With r²SCAN+U with independent particles and HSE06's gap, where absorption reaches 1 per μm, we obtain for monoclinic Ga₄V₂O₉ [C2/m, no. 12] (gap: HSE06, wavelength: 589, thickness: 500) a photon energy at which absorption reaches 1 per μm of 3.32 eV.
With r²SCAN with independent particles and HSE06's gap, where absorption reaches 1 per μm, we obtain for chalcopyrite MgSiAs₂ [I4̄2d, no. 122] (gap: HSE06, wavelength: 589, thickness: 500) (remark: 0.77 eV above the gap) a photon energy at which absorption reaches 1 per μm of 2.58 eV.
Calculations on defect chalcopyrite MnGa₂Se₄ (gap: G0W0, wavelength: 589, thickness: 500) with r²SCAN with independent particles and G0W0's gap, where absorption reaches 1 per μm yield a photon energy at which absorption reaches 1 per μm of 3.11 eV.
With r²SCAN+U with independent particles and HSE06's gap, where absorption reaches 1 per μm, we obtain for MnTeO3 [Pnma] (gap: HSE06, wavelength: 589, thickness: 500) (remark: by direct transitions alone, 0.15 eV above the indirect gap) a photon energy at which absorption reaches 1 per μm of 4.14 eV.
With r²SCAN with independent particles and r²SCANh's gap, where absorption reaches 1 per μm, we obtain for monoclinic Ti₁₆Sn₈O₄₇Se [Cm, no. 8] (gap: own, wavelength: 589, thickness: 500) (remark: 0.58 eV above the gap) a photon energy at which absorption reaches 1 per μm of 2.36 eV.
With r²SCAN with independent particles and HSE06's gap, where absorption reaches 1 per μm, we obtain for rhombohedral KLaS₂ [R3̄m, no. 166] (gap: HSE06, wavelength: 589, thickness: 500) (remark: by direct transitions alone, 0.30 eV above the indirect gap) a photon energy at which absorption reaches 1 per μm of 3.82 eV.
Calculations on monoclinic Be₂Si₂AsP₃ [C2, no. 5] (gap: HSE06, wavelength: 589, thickness: 500) with r²SCAN with independent particles and HSE06's gap, where absorption reaches 1 per μm (remark: by direct transitions alone, 1.39 eV above the indirect gap) yield a photon energy at which absorption reaches 1 per μm of 3.04 eV.
With r²SCAN with independent particles and r²SCANh's gap, where absorption reaches 1 per μm, we obtain for tetragonal Mg₇CdZn₈Si₁₆As₃₂ [I4̄, no. 82] (gap: own, wavelength: 589, thickness: 500) a photon energy at which absorption reaches 1 per μm of 2.21 eV.
Calculations on Sr3Al2P4 [C2/c] (gap: HSE06, wavelength: 589, thickness: 500) with r²SCAN with independent particles and HSE06's gap, where absorption reaches 1 per μm (remark: 0.60 eV above the gap) yield a photon energy at which absorption reaches 1 per μm of 2.55 eV.
With r²SCAN with independent particles and HSE06's gap, where absorption reaches 1 per μm, we obtain for GaAlS3 [Cc] (gap: HSE06, wavelength: 589, thickness: 500) a photon energy at which absorption reaches 1 per μm of 3.45 eV.
With r²SCAN with independent particles and G0W0's gap, where absorption reaches 1 per μm, we obtain for benitoite-type BaSi₄O₉ (gap: G0W0, wavelength: 193, thickness: 500) (remark: by direct transitions alone, 1.42 eV above the indirect gap) a photon energy at which absorption reaches 1 per μm of 9.07 eV.